First-principles data

orthorhombic Sc3NiC4 [Immm, No. 71]
functional: r²SCAN+rVV10
net magnetic moment: 0.00 μB/atom